DFT results

Within HISS+SOC, monoclinic Mo8Nb2Ta (space group C2/m, No. 12) ((001) plane strained biaxially by -1%) is found to have a theoretical bandgap energy of 0.0 eV.
Within LDA, triclinic InAlRh2O8 (space group P-1, No. 2) is found to have a theoretical bandgap energy of 0.0 eV.
Within HSE, orthorhombic FeLaSe3 (space group Pnma, No. 62) is found to have a theoretical bandgap energy of 0.0 eV.
CsNbI5Cl (space group P1) was studied in M05-2X, where its theoretical bandgap energy equals 3.7 eV.
cinnabar (HgS) (under an applied pressure of 1 GPa) was studied in r2SCAN+D3(BJ), where its theoretical bandgap energy equals 1.5 eV. As measured, HgS (P3121) at ambient pressure has a band gap of 2.0 eV (red form).
FePd5 (space group Cmmm) was studied in PBEsol+DMFT, where its theoretical bandgap energy equals 0.0 eV.
monoclinic Sc3Ca2S6 (space group C2/m, No. 12) was studied in HISS, where its theoretical bandgap energy equals 0.0 eV.
rhombohedral In2LaTlCl6 (space group R3, No. 146) was studied in GGA-PBEsol, where its theoretical bandgap energy equals 3.2 eV.
tetragonal Rh5V4Nb (space group P4/mmm, No. 123) (uniaxial [100] strain of -1.2%) was studied in r²SCAN, where its theoretical bandgap energy equals 0.0 eV.
tetragonal InFe6Ge (space group P4/mmm, No. 123) (sheared by +4.5% between the [110] and [001] axes) was studied in HSE (remark: doubtful: it relaxed to a cell whose proportions differ from the given one's by over 8%), where its theoretical bandgap energy equals 0.0 eV.
Within HSE, tetragonal BeCAs2 (space group I-42d, No. 122) is found to have a theoretical bandgap energy of 0.2 eV.
Within r²SCAN, monoclinic Al2ScBN4 (space group P2/m, No. 10) is found to have a theoretical bandgap energy of 1.9 eV.